Computed values

rev-vdW-DF2 gives RuF₅ adspecies on the Al termination of RuAl(100) a shortest bond from adsorbate Ru to surface Al of 2.73 Å, a shortest bond from adsorbate Ru to surface Ru of 3.08 Å, a shortest bond from adsorbate F to surface Al of 1.78 Å and a longest Ru-F bond length within the adsorbate of 2.11 Å.